First-principles data

Q: What does HISS give for P on the Hf site (P_Hf) in monoclinic hafnium dioxide (net magnetization 1 μB (q = 0), 0 μB (q = -1)) (remark: one charge is never the lowest (negative U); such values missed their lab check)?
A: The Eem^vert (e⁻ capture, initial q = 0) is 1.76 eV and the Franck-Condon photoionization energy for electron release from charge -1 is 4.67 eV.

Task: estimate the HSE06 (relaxed in HSE06) + transition-state theory with r²SCAN prefactors result for amorphous indium zinc oxide (In:Zn = 1:3 in atomic ratio) with interstitial hydrogen (sample average) (remark: a learned potential made the glass; the activation energy is too high, to judge by measurements).
Answer: base-10 logarithm of the defect diffusivity in cm²/s at 100 °C in the +1 charge state -18.9, base-10 logarithm of the defect diffusivity in cm²/s at 200 °C in the +1 charge state -15.1, base-10 logarithm of the defect diffusivity in cm²/s at 300 °C in the +1 charge state -12.7 and base-10 logarithm of the defect diffusivity in cm²/s at 400 °C in the +1 charge state -11.0